{"formula": "NbSi₈TaTi₂", "sg": "Pm", "xc": "DFT-LDA", "remark": "doubtful: it includes the strain energy of another functional's geometry", "TiNbSi₄–TiTaSi₄ mixing energy (P21/m endmembers as reference) [meV atom⁻¹]": -0.377}